Calculated properties

1. amorphous In-Ga-Zn-O (In:Ga:Zn = 4:1:1), O atom (bonded to 3 In and 1 Ga at 1.96 to 2.27 Å), defect-free quenched configuration #5: DFT-r2SCAN (remark: such values missed their lab check; a learned potential made the glass) ¹⁷O QCC (C_Q) -2.11 MHz, asymmetry ηQ of the quadrupole coupling tensor 0.58